formula & symmetry & case & method & remark & result \\
\hline
RbLiO & Pnma & Se substituting for O, 1 in 8 & HISS & - & computed widest DOS gap near the Fermi level E_F 3.991 eV; computed occupied-unoccupied gap 3.991 eV \\
intermetallic Y₄AgIn (110) & No. 123 & 10.0 Å film & r2SCAN meta-GGA & - & electronic density of states near the Fermi level (within about 0.2 eV) 1.224 states/eV per atom \\
In₇GaTe₃Se₅ & No. 156 & neutral tellurium on the indium site (TeIn) (site 2 of 7), 48-atom cell & rVV10 & - & M_tot per cell 1 μ_B; largest on-site spin moment 0.251 μ_B \\
Cd₂Hg₂S₃Se & No. 6 & - & mBEEF & - & E_form -0.46 eV atom⁻¹ \\
β-Al2TiO5 & Cmcm & Cr substituting for Al, 12.5% Cr & RS-DDH & - & computed widest DOS gap near the Fermi level E_F 4.787 eV; computed occupied-unoccupied gap 4.787 eV; M_tot per cell 3 μ_B; largest on-site spin moment 2.531 μ_B \\
intermetallic Ti₆AuGa₅ & No. 71 & - & r2SCAN meta-GGA & - & electronic density of states near the Fermi level (within about 0.4 eV) 0.784 states/eV per atom \\
Na₄Ag₂PSb & No. 38 & substitutional sulfur on the antimony site (SSb), 1 in 4 & DFT-LDA & doubtful: it includes the strain energy of another functional's geometry & ΔE_sub -0.83 eV \\
intermetallic TaMn₅Al₄ & No. 123 & - & r2SCAN meta-GGA & doubtful & second-order elastic constant C44 102.8 GPa; isotropic Poisson ratio (VRH) 0.275; isotropic aggregate V_P 5.002 km/s; transverse elastic wave velocity in the polycrystal 2.785 km/s; Debye temperature (elastic) 379.6 K \\
intermetallic NiAuAgIn₂ & No. 156 & - & MS1 & - & electronic density of states near the Fermi level (within about 0.2 eV) 0.469 states/eV per atom \\
niobium gallium antimonide (Nb₅Ga₂Sb) & No. 140 & neutral niobium on the antimony site (NbSb), 32-atom cell & DFT (PBEsol) & - & electronic density of states near the Fermi level (within about 0.4 eV) 0.527 states/eV per atom \\
SnGeCSi₅ & No. 16 & - & r²SCAN-L & - & electronic density of states near the Fermi level (within about 0.4 eV) 0.152 states/eV per atom \\
rubidium lanthanum osmium oxide (Rb₂LaOsO₆) & No. 225 & (110) surface plane, 6.0 Å film & HSE06 hybrid DFT & - & computed VBM–CBM gap 0.00 eV \\
Pd8AuIn2 & C2/m & (001) surface, 12.1 Å film & HSE06 hybrid DFT & doubtful: it includes the strain energy of another functional's geometry & surface energy 1.41 J m-2 \\
Rb₂Cu₂STe & No. 38 & - & HSE06 hybrid DFT & - & computed widest DOS gap near the Fermi level E_F 2.512 eV; computed occupied-unoccupied gap 2.512 eV \\
barium calcium bromide (BaCa₂Br₆) & No. 162 & - & r²SCAN+D3(BJ)+SOC & - & hole effective mass (harmonic mean over directions) 1.444 m0 \\
intermetallic Ni₄Al & - & (001)-oriented film, about 7 Å thick, with Mo for the outermost Al & DFT (PBEsol) & - & vacuum work function 4.93 eV \\
zirconium titanium nitride (Zr₃TiN₄) & No. 139 & substitutional oxygen on the nitrogen site (ON) (next to 1 Ti and 5 Zr), 1 in 16 & DFT-LDA & - & electronic density of states near the Fermi level (within about 0.4 eV) 0.403 states/eV per atom \\
vanadium gallium fluoride (VGaF₆) & No. 2 & - & r2SCAN meta-GGA & - & largest on-site spin moment 1.860 μ_B \\
Si₅C₃ & No. 121 & substitutional antimony on the silicon site (SbSi) (4-fold site), 4% Sb & HSE06 hybrid DFT & - & computed widest DOS gap near the Fermi level E_F 0.657 eV; computed occupied-unoccupied gap 0.000 eV \\
GeSi₆C₆Sn & No. 8 & neutral carbon vacancy (VC) (site 4 of 6), 28-atom cell & r2SCAN meta-GGA & - & mean outward relaxation of the nearest neighbours around the defect -0.059 Å; largest host-atom relaxation distance 0.303 Å \\
uranyl metaborate & - & 2D sheet & LDA+U & - & EA 4.31 eV \\
intermetallic RhBi₄ & No. 125 & - & MACE-MPA-0 (machine-learned potential) & - & volume 28.1 Å³/atom \\
In2Al2P3Sb & R3m & Sn substituting for Sb, 1 in 4 & r²SCAN-L & - & electronic density of states near the Fermi level (within about 0.4 eV) 0.085 states/eV per atom \\
Al₂AsSb & No. 8 & - & PBEsol+D3(BJ) & - & electronic density of states near the Fermi level (within about 0.4 eV) 0.323 states/eV per atom \\